transition-state theory on r²SCAN+rVV10 predicts that an isolated B adatom on Au(111) (remark: this method missed its lab check on barriers; only a scale, as the barrier is under 3 kT) has a single-path hopping rate in the most favourable direction at 400 °C of 1e+12 s⁻¹.

transition-state theory on PBEsol with r²SCAN+rVV10's prefactor gives an individual In adatom on the (2×1) reconstruction of Si(100) with all dimer atoms singly H-terminated (remark: the same calculation in r2SCAN+rVV10 missed its lab check on barriers) a single-path hopping rate in the most favourable direction at 25 °C of 2.6e+07 s⁻¹, a single-path hopping rate in the most favourable direction at 100 °C of 2e+08 s⁻¹, a single-path hopping rate in the most favourable direction at 250 °C of 2.1e+09 s⁻¹ and a single-path hopping rate in the most favourable direction at 400 °C of 7.5e+09 s⁻¹.